a-In-Ga-Zn-O (In:Ga:Zn = 10:1:1) containing an H_i defect, 177-atom model no. 7 by HSE06 + transition-state theory with r2SCAN prefactors (remark: a learned potential made the glass; the activation energy is too high, to judge by measurements) -> Ea from an Arrhenius fit of the defect diffusivity over 100–400 °C, charge state +1 1.20 eV, log D0 (base 10, D0 in cm²/s) from the Arrhenius relation D = D0 exp(-Ea/kT), q = +1, 100 to 400 °C -0.7
a-In-Ga-Sn-O (In:Ga:Sn = 4:1:1) containing an H_i defect, 155-atom model no. 2 by HISS + transition-state theory with r2SCAN prefactors (remark: a learned potential made the glass; the activation energy is too high, to judge by measurements on In-Ga-Zn oxides) -> Ea from an Arrhenius fit of the defect diffusivity over 100–400 °C, charge state +1 1.20 eV, log D0 (base 10, D0 in cm²/s) from the Arrhenius relation D = D0 exp(-Ea/kT), q = +1, 100 to 400 °C -2.0
interstitial H in amorphous In-W-Zn oxide (In:W:Zn = 3:1:2), 155-atom sample no. 1 by HISS + transition-state theory with r2SCAN prefactors (remark: a learned potential made the glass; the activation energy is too high, to judge by measurements on In-Ga-Zn oxides) -> Ea from an Arrhenius fit of the defect diffusivity over 100–400 °C, charge state +1 1.05 eV, log D0 (base 10, D0 in cm²/s) from the Arrhenius relation D = D0 exp(-Ea/kT), q = +1, 100 to 400 °C -2.0
hydrogen interstitial (H_i) in amorphous In-Ga oxide with In:Ga = 1:1, 180-atom model no. 1 by r2SCAN + transition-state theory (remark: a learned potential made the glass; the activation energy is too high, to judge by measurements) -> Ea from an Arrhenius fit of the defect diffusivity over 100–400 °C, charge state +1 1.14 eV, log D0 (base 10, D0 in cm²/s) from the Arrhenius relation D = D0 exp(-Ea/kT), q = +1, 100 to 400 °C -2.2
hydrogen interstitial (H_i) in amorphous In-Sn oxide with In:Sn = 9:1, 153-atom model no. 2 by DD-PBE0 + transition-state theory with r2SCAN prefactors (remark: a learned potential made the glass; the activation energy is too high, to judge by measurements on In-Ga-Zn oxides) -> Ea from an Arrhenius fit of the defect diffusivity over 100–400 °C, charge state +1 1.06 eV, log D0 (base 10, D0 in cm²/s) from the Arrhenius relation D = D0 exp(-Ea/kT), q = +1, 100 to 400 °C -1.7
interstitial H in amorphous In-Si oxide (In:Si = 5:1), 155-atom sample no. 4 by r2SCAN + transition-state theory (remark: a learned potential made the glass; the activation energy is too high, to judge by measurements on In-Ga-Zn oxides) -> Ea from an Arrhenius fit of the defect diffusivity over 100–400 °C, charge state +1 1.41 eV, log D0 (base 10, D0 in cm²/s) from the Arrhenius relation D = D0 exp(-Ea/kT), q = +1, 100 to 400 °C -0.8
hydrogen interstitial (H_i) in amorphous In-Hf oxide with In:Hf = 5:1, 155-atom model no. 2 by HSE06 (relaxed in HSE06) + transition-state theory with r2SCAN prefactors (remark: a learned potential made the glass; the activation energy is too high, to judge by measurements on In-Ga-Zn oxides) -> Ea from an Arrhenius fit of the defect diffusivity over 100–400 °C, charge state +1 1.13 eV, log D0 (base 10, D0 in cm²/s) from the Arrhenius relation D = D0 exp(-Ea/kT), q = +1, 100 to 400 °C -1.5